DFT results

[r2SCAN] CuAsF6 (01-12) surface in R-3, rhombohedral: E_surf = 0.15 J/m2
[r2SCAN] SrTh2H6 (0001) surface in P-3m1, trigonal: E_surf = 0.34 J/m2
[r2SCAN] Zr2Nb4Fe7 in R-3m, (11-20) surface: E_surf = 2.52 J/m2
[r2SCAN] FePd6Au in P4/mmm, (113) surface: E_surf = 1.58 J/m2
[r2SCAN] Li7SbSe2 in I4/mmm, (116) surface: E_surf = 0.49 J/m2
[r2SCAN] Lu2Co3Ru (10-10) surface in P6_3/mmc, hexagonal: E_surf = 1.68 J/m2
[r2SCAN] Si2B11P in Cm, (11-1) surface (remark: may be polar): E_surf = 2.70 J/m2
[r2SCAN] TlAuS2 (110) surface in Cmcm, orthorhombic: E_surf = 0.14 J/m2
[r2SCAN] RbPO3 (131) surface in Cmcm, orthorhombic (remark: perhaps lowered by a distortion): E_surf = 0.26 J/m2
[r2SCAN] TiCo2As (211) surface in Fm-3m, cubic: E_surf = 1.35 J/m2
[r2SCAN] CoNiB in P4/mbm, (310) surface: E_surf = 2.81 J/m2
[r2SCAN] KFeO2 (010) surface in Cc, monoclinic: E_surf = 0.61 J/m2